Calculated properties

We ran MACE-MPA-0 (machine-learned potential) on CuCaGeH [P4/nmm, no. 129] and found that its single-crystal elastic constant C11 is 95.92 GPa, its single-crystal elastic constant C12 is 17.88 GPa, its single-crystal elastic constant C13 is 35.87 GPa, its single-crystal elastic constant C33 is 61.35 GPa and its single-crystal elastic constant C44 is -10.21 GPa.
We ran DFT-HSE06 on Zn<sub>2</sub>AuMgSe<sub>4</sub> [I-42m, no. 121] (remark: doubtful: the cell is unstable against strain in DFT) and found that its single-crystal elastic constant C11 is -28.31 GPa, its single-crystal elastic constant C12 is 142.5 GPa, its single-crystal elastic constant C13 is 52.21 GPa, its single-crystal elastic constant C33 is 87.43 GPa and its single-crystal elastic constant C44 is 20.59 GPa.
When LaLiNI [R3m, no. 160] is calculated with PET-OMAD-S+D3(BJ) (machine-learned potential), the single-crystal elastic constant C11 is 74.14 GPa, the single-crystal elastic constant C12 is 55.95 GPa, the single-crystal elastic constant C13 is 19.90 GPa, the single-crystal elastic constant C33 is 63.92 GPa and the single-crystal elastic constant C44 is -4.61 GPa.
We ran DFT-PBEsol on Cu<sub>2</sub>CaSiTe<sub>4</sub> [I-42m, no. 121] (remark: doubtful: the cell is unstable against strain in DFT) and found that its single-crystal elastic constant C11 is 66.52 GPa, its single-crystal elastic constant C12 is 53.12 GPa, its single-crystal elastic constant C13 is 42.20 GPa, its single-crystal elastic constant C33 is 44.52 GPa and its single-crystal elastic constant C44 is -46.01 GPa.